DFT results

* orthorhombic Na2PtTe2(100) surface in Cmc21, 7.8 Å thin film: HSE12s calculated band gap 1.67 eV
* orthorhombic ScAuSnS2Se in Cmcm: DFT-HSE06 calculated band gap 0.92 eV
* monoclinic ordered TlBr0.8I0.2(110) surface in C2/m, 8.9 Å thin film: DFT-HSE06 calculated band gap 3.53 eV
* cubic Mg2AuAg(110) surface in Fm-3m, 6.9 Å thin film: DFT-PBEsol calculated band gap 0.00 eV
* Sc3Ta2NbC6, (010)-cut slab, thickness ≈ 14 Å, indexed as {11-20} in the underlying hexagonal cell: DFT-HSE06 calculated band gap 0.00 eV
* Mg3Zr4 in P63/m: HSE03 calculated band gap 0.00 eV
* orthorhombic ZrNAt in Pmmn: rMGGAC calculated band gap 1.35 eV
* hexagonal Au3Zn(11-20) surface in P-6m2, 5.8 Å thin film: DFT-HSE06 calculated band gap 0.00 eV